PBEsol ΔSCF on r2SCAN+rVV10 geometries gives a surface O atom (bonded to H and 2 Hf, and to Hf of the adsorbate; level with the adsorbate-free surface's top heavy atom) beside the adsorbed product of the step O-Hf(C5H5)(NMe2)2* + H2O → O-Hf(C5H5)(NMe2)(OH)* + HNMe2 (earlier: HfCp(NMe2)3 binds at O-H and loses NMe2 as HNMe2) on OH-terminated m-HfO<sub>2</sub>(001) (7.6 bridging OH nm⁻²) (coverage 0.95 per nm²) (remark: its lab check passed, but had no case like this; the product may have lower forms) a core-level O 1s binding energy (from the vacuum level of the adsorbate-free surface, calibrated to one measured line) of 537.35 eV and a core-level O 1s binding-energy shift (relative to the substrate's own line) of 1.95 eV.